Computed values

Task: estimate the r²SCAN result for an interstitial Br atom in tantalum(IV) carbide (space group Fm-3m) (kick-out configuration with Br on the C site, in equilibrium with 1 bar HBr and 1 bar H2, provided no compound precipitates) (remark: not checked against measurements; the small cell strains the interstitial, raising its energy).
Answer: log₁₀ solubility of Br (Br/host atomic ratio) at 100 °C -153.6, log₁₀ solubility of Br (Br/host atomic ratio) at 400 °C -87.3 and log₁₀ solubility of Br (Br/host atomic ratio) at 800 °C -56.5

Task: estimate the RPBE on rescaled r2SCAN geometries result for an interstitial Br atom in ruthenium monosilicide (space group Pm-3m) (HBr and H2 partial pressures of 1 bar each, compound formation neglected) (remark: not checked against measurements; the small cell strains the interstitial, raising its energy).
Answer: log₁₀ solubility of Br (Br/host atomic ratio) at 100 °C -150.3, log₁₀ solubility of Br (Br/host atomic ratio) at 400 °C -85.1 and log₁₀ solubility of Br (Br/host atomic ratio) at 800 °C -54.8

Q: What does r2SCAN+rVV10 on rescaled r2SCAN geometries give for an interstitial Br atom in gold dialuminide (space group Fm-3m) (HBr and H2 partial pressures of 1 bar each, compound formation neglected) (remark: not checked against measurements; the lowest interstitial has a host atom off its site, which may take a high barrier to reach; in the undisturbed crystal it would dissolve less, bind to vacancies much more strongly and perhaps move faster)?
A: The log₁₀ solubility of Br (Br/host atomic ratio) at 100 °C is -49.7, the log₁₀ solubility of Br (Br/host atomic ratio) at 400 °C is -29.4 and the log₁₀ solubility of Br (Br/host atomic ratio) at 800 °C is -19.9.

Task: estimate the r2SCAN+rVV10 on rescaled r2SCAN geometries result for interstitial Br in RuAl (space group Pm-3m) (under 1 bar each of HBr and H2, if no compound forms) (remark: not checked against measurements; the small cell strains the interstitial, raising its energy).
Answer: log₁₀ solubility of Br (Br/host atomic ratio) at 100 °C -105.5, log₁₀ solubility of Br (Br/host atomic ratio) at 400 °C -60.9 and log₁₀ solubility of Br (Br/host atomic ratio) at 800 °C -40.2

Task: estimate the PBEsol on rescaled r2SCAN geometries result for an interstitial Br atom in hafnium(III) nitride (space group Fm-3m) (Br pushes one N aside and takes its lattice position, Br2 atmosphere at 1 bar, barring compound formation) (remark: not checked against measurements; the small cell strains the interstitial, raising its energy).
Answer: log₁₀ solubility of Br (Br/host atomic ratio) at 100 °C -140.1, log₁₀ solubility of Br (Br/host atomic ratio) at 400 °C -79.7 and log₁₀ solubility of Br (Br/host atomic ratio) at 800 °C -51.7